rev-vdW-DF2//r²SCAN+rVV10 gives the reaction SiH2I2(g) → SiH2I* + I* (dissociative adsorption; the two halves go to neighbouring atoms of two dimers in one row) at whichever two nearby dimer atoms give the lowest path (bare Si and bare Si) on clean Si(001)-(2×1) (in-plane supercell area 2.36 nm²) (remark: not checked against measurements; a state with two lone dangling bonds may have a lower, spin-polarized form) a reaction energy (from the separated reactants to the product) of -2.56 eV.
rev-vdW-DF2 predicts that CH3O* → HCHO* + H* on the Si-terminated TaSi2(10-12) surface (remark: not checked against measurements; the surface itself rearranges) has a reaction energy (each species adsorbed separately) of 0.21 eV.